DFT results

Formula & Method & Remark & Glass-limit thermal conductivity at room temperature from Cahill's formula [W m⁻¹ K⁻¹] & High-temperature amorphous limit of thermal conductivity (Cahill–Pohl) [W m⁻¹ K⁻¹] & Longitudinal speed of sound [km s⁻¹] & S-wave velocity [km s⁻¹] \\
\hline
a-Ge$_{27}$As$_{36}$Te$_{37}$ (at.%) & r2SCAN+rVV10 & a learned potential made the glass; its conductivities tend to be high & 0.31 & 0.32 & 2.58 & 1.44 \\
a-(B$_2$O$_3$)$_{0.379}$(SiO$_2$)$_{0.621}$ & r2SCAN+rVV10 & a learned potential made the glass; the cells have voids & 0.89 & 0.98 & 4.74 & 2.69 \\